First-principles data

Ba4PI3 (Cmmm) by r²SCAN+rVV10 → L* 38, colour parameter a* -14, yellowness (b*) -9, CIE 1976 a,b chroma 17
Sr₂Ga₇Ge (P4̄m2) by r2SCAN meta-GGA → L* 80, colour parameter a* 2, yellowness (b*) -2, CIE 1976 a,b chroma 2
Sr4AuBi2Sb2 (C2/m) by r²SCAN+rVV10 → L* 73, colour parameter a* -2, yellowness (b*) -2, CIE 1976 a,b chroma 3
V2CrB2 (P4/mbm) by r2SCAN meta-GGA → L* 78, colour parameter a* 2, yellowness (b*) 0.00, CIE 1976 a,b chroma 2
ZnHf₃N₂ (P6₃/mmc) by r2SCAN meta-GGA → L* 78, colour parameter a* 1, yellowness (b*) -1, CIE 1976 a,b chroma 1
Ca₄As₂N (I4/mmm) by r2SCAN meta-GGA → L* 42, colour parameter a* -4, yellowness (b*) -18, CIE 1976 a,b chroma 18
La2Ni3CuSi4 (P-4m2) by r2SCAN meta-GGA → L* 71, colour parameter a* 1, yellowness (b*) 0.00, CIE 1976 a,b chroma 1
Sr₂LaYSe₄ (P2/m) by r²SCAN+rVV10 → L* 37, colour parameter a* 12, yellowness (b*) 0.00, CIE 1976 a,b chroma 12
VFe6Rh (P4/mmm) by r2SCAN meta-GGA → L* 80, colour parameter a* 1, yellowness (b*) 2, CIE 1976 a,b chroma 2
CuAgZn2 (P4/mmm) by r2SCAN meta-GGA → L* 84, colour parameter a* 2, yellowness (b*) 4, CIE 1976 a,b chroma 4
SrRhPd₂Ga₄ (R3̄m) by r2SCAN meta-GGA → L* 78, colour parameter a* -3, yellowness (b*) 17, CIE 1976 a,b chroma 17
TiNbMo (Fmm2) by r2SCAN meta-GGA → L* 81, colour parameter a* 0.00, yellowness (b*) 4, CIE 1976 a,b chroma 4
Sr₄Zn₂GaSi₅ (P6̄m2) by r2SCAN meta-GGA → L* 65, colour parameter a* 3, yellowness (b*) -8, CIE 1976 a,b chroma 8
Sr₂RhCu₃As₄ (P4̄m2) by r2SCAN meta-GGA → L* 72, colour parameter a* 7, yellowness (b*) 11, CIE 1976 a,b chroma 13
Y₂FePtC (P4/mmm) by r2SCAN meta-GGA → L* 75, colour parameter a* -2, yellowness (b*) 2, CIE 1976 a,b chroma 3
Ti₂SnP (R3m) by r2SCAN meta-GGA → L* 75, colour parameter a* 1, yellowness (b*) 2, CIE 1976 a,b chroma 3
Mg₄Zn₃Sn (P4/mmm) by r2SCAN meta-GGA → L* 90, colour parameter a* 1, yellowness (b*) -2, CIE 1976 a,b chroma 3
Mg₅NiPd₂In₂ (P4/mbm) by r2SCAN meta-GGA → L* 90, colour parameter a* -2, yellowness (b*) 5, CIE 1976 a,b chroma 5
Dy₂CdGe₂ (P4/mbm) by r2SCAN meta-GGA → L* 76, colour parameter a* -2, yellowness (b*) 0.00, CIE 1976 a,b chroma 2
La₃Ni₂Sn₂ (Immm) by r2SCAN meta-GGA → L* 74, colour parameter a* -2, yellowness (b*) 3, CIE 1976 a,b chroma 4
ScIrGa (P6̄2m) by r2SCAN meta-GGA → L* 71, colour parameter a* 3, yellowness (b*) -11, CIE 1976 a,b chroma 11
YNi2Ga2 (I4/mmm) by r2SCAN meta-GGA → L* 80, colour parameter a* 3, yellowness (b*) 11, CIE 1976 a,b chroma 12
WIrPt (Imm2) by r2SCAN meta-GGA → L* 81, colour parameter a* -1, yellowness (b*) -2, CIE 1976 a,b chroma 2
Ni₂AuSn (Pmmn) by r2SCAN meta-GGA → L* 71, colour parameter a* 2, yellowness (b*) -1, CIE 1976 a,b chroma 2
LaY₂Ni₄Ga₂ (C2/m) by r2SCAN meta-GGA → L* 79, colour parameter a* 1, yellowness (b*) 3, CIE 1976 a,b chroma 3
PdPt2Cu6 (R-3m) by r2SCAN meta-GGA → L* 82, colour parameter a* 1, yellowness (b*) -2, CIE 1976 a,b chroma 2
Pd₈AlSe₂ (C2/m) by r2SCAN meta-GGA → L* 79, colour parameter a* 1, yellowness (b*) 6, CIE 1976 a,b chroma 6
Ru₂MoSi (P4/mmm) by r2SCAN meta-GGA → L* 82, colour parameter a* -3, yellowness (b*) 3, CIE 1976 a,b chroma 4
HgCdTeS (R3m) by r²SCAN+rVV10 → L* 62, colour parameter a* -2, yellowness (b*) -1, CIE 1976 a,b chroma 2
LaPtAs (P6₃/mmc) by r2SCAN meta-GGA → L* 70, colour parameter a* -3, yellowness (b*) 4, CIE 1976 a,b chroma 5
Ce₂NiO₂Se₂ (P4̄m2) by r2SCAN meta-GGA → L* 53, colour parameter a* 8, yellowness (b*) 4, CIE 1976 a,b chroma 9
SrLaCu₂Si₂ (P3̄m1) by r2SCAN meta-GGA → L* 74, colour parameter a* 7, yellowness (b*) 20, CIE 1976 a,b chroma 21